| compound | case | theory | remark | result |
|---|---|---|---|---|
| α-cristobalite SiO2(101) with 4.9 single silanols per nm² | band of the Si-O stretch of OH bonded to Hf and Si (one mode per cell) at the reacting site after the step O-SiMe3* + HfCl4 → O-HfCl3* + SiMe3Cl (earlier: SiMe3(NMe2) binds at O-H and loses NMe2 as HNMe2), 1.6 nm² cell | DFT-PBEsol | not checked against measurements; the product may have lower forms; less sure, as it couples to atoms that were held | infrared intensity (per cell, field normal to the surface) 28 km/mol |
| Si(100)-(2×1), with one H on each dimer atom | band of the N-C stretch of CH3 bonded to N (one mode per cell) at the reacting site after the step Si-H* + Hf(NEtMe)4 → Si-NEtMe* + HfH(NEtMe)3, 1.2 nm² cell | DFT-PBEsol | not checked against measurements; the product may have lower forms; rough, from few k-points | infrared intensity (per cell, summed over both in-plane directions) 63 km/mol |
| amorphous InGaZnO₄ with a surface OH density of 6.9 nm⁻² | band of the O-H stretch of weakly hydrogen-bonded OH bonded to two Zn (one mode per cell) at the reacting site before the step O-H* + O-MoO2Cl* → (O)2MoO2* + HCl (earlier: MoO2Cl2 binds at O-H and loses Cl as HCl), 1.2 nm² cell | DFT-PBEsol | not checked against measurements; one small patch, and a learned potential made the glass; rough, from few k-points | infrared intensity (per cell, summed over both in-plane directions) 120 km/mol |
| Ru(0001), with a quarter layer of O in hcp hollows (2×2) | band of the C-H stretch of CH bonded to two C and Pt (the higher in wavenumber of 2 such; 3 modes per cell) at the reacting site after the step Pt(MeCp)Me3 → Pt(MeCp)Me2* + Me*, 1.0 nm² cell | DFT-PBEsol | not checked against measurements; the product may have lower forms | infrared intensity (per cell, field normal to the surface) 2.1 km/mol |
| HfO₂(-111) (monoclinic, hydroxylated, terminal OH 2.3/nm², bridging OH 2.3/nm²) | band of the rock of CH3 bonded to C (mixed with the twist of CH2 bonded to C and Zn; the lower in wavenumber of 2 such; 2 modes per cell) at the reacting site after the step O-H* + ZnEt2 → O-ZnEt* + C2H6, 1.3 nm² cell | r2SCAN+rVV10 | not checked against measurements; the product may have lower forms | infrared intensity (per cell, field normal to the surface) 1.2 km/mol |
| hydroxyl-terminated α-Al₂O₃(0001) (15.3 μ-OH/nm²) | band of the bend of OH bonded to two Al (the highest in wavenumber of 3 such; one mode per cell) at the reacting site after the step O-H* + O-MoF5* → (O)2MoF4* + HF (earlier: MoF6 binds at O-H and loses F as HF), 1.4 nm² cell | r2SCAN+rVV10 | not checked against measurements; the product may have lower forms | infrared intensity (per cell, field normal to the surface) 0.3 km/mol |
| hydroxylated m-ZrO₂(001) (7.5 μ-OH per nm²) | band of the bend of OH bonded to two Zr (the 3rd highest in wavenumber of 4 such; 3 modes per cell) at the reacting site after the step O-H* + MoO2Cl2 → O-MoO2Cl* + HCl, 1.1 nm² cell | DFT-PBEsol | not checked against measurements; the product may have lower forms; rough, from few k-points | infrared intensity (per cell, summed over both in-plane directions) 630 km/mol |
| β-Si₃N₄(0001) surface terminated with 6.0 NH₂ and 6.0 NH per nm² | band of the scissor of NH2 bonded to Si (the lower in wavenumber of 2 such; one mode per cell) at the reacting site after the step N-H* + N-Hf(NH2)3* → (N)2Hf(NH2)2* + NH3 (earlier: HfCl4 binds at N-H and loses Cl as HCl, then NH3 replaces the grafted group's Cl with NH2, releasing HCl (three times)), 1.5 nm² cell | rev-vdW-DF2 | not checked against measurements; the product may have lower forms | infrared intensity (per cell, field normal to the surface) 21 km/mol |
| bare Mo(110) surface | band of the rock of CH3 bonded to three Mo (the lower in wavenumber of 2 such; one mode per cell) at the reacting site after the step OMe* → O* + CH3* (earlier: OMe is adsorbed alone), 1.1 nm² cell | r2SCAN+rVV10 | not checked against measurements; the product may have lower forms | infrared intensity (per cell, field normal to the surface) 0.1 km/mol |
| bare Ir(111) surface | band of the symmetric C-H stretch of CH2 bonded to C and Ir (one mode per cell) at the reacting site after the step Ru(EtCp)2 → C14H17Ru* + H* (Ru(EtCp)2 dissociates at a C-H bond of an ethyl's CH3), 1.0 nm² cell | r2SCAN+rVV10 | not checked against measurements; the product may have lower forms | infrared intensity (per cell, field normal to the surface) 0.1 km/mol |
| bare Al(111) | band of the symmetric C-H stretch of CH3 bonded to Si (3 modes per cell) at the reacting site after the step SiMe3(NMe2) → SiMe3* + NMe2*, 1.1 nm² cell | r2SCAN+rVV10 | not checked against measurements; the product may have lower forms | infrared intensity (per cell, field normal to the surface) 14 km/mol |
| bare Co(0001) surface | band of the symmetric Co-N stretch of NH bonded to C and two Co (mixed with the motion of the slab's own bonds; one mode per cell) at the reacting site after the step aniline → NHPh* + H* (aniline dissociates at a bond to H), 0.8 nm² cell | r2SCAN+rVV10 | not checked against measurements; the product may have lower forms | infrared intensity (per cell, field normal to the surface) 0.9 km/mol |